When YAgSiS4 [P21/m] is calculated with DFT-r2SCAN, the slope of E_g versus pressure is -49.9 meV/GPa, the calculated V(dE_g/dV) is 1.40 eV, the calculated logarithmic volume derivative of the minimum direct bandgap is 1.21 eV and the bulk modulus B is 28.1 GPa. We ran r²SCAN+rVV10 on potassium trithioantimonate(III) (K3SbS3) [No. 198] and found that its slope of E_g versus pressure is 3.5 meV/GPa, its calculated V(dE_g/dV) is -0.07 eV, its calculated logarithmic volume derivative of the minimum direct bandgap is -0.05 eV and its bulk modulus B is 19.4 GPa.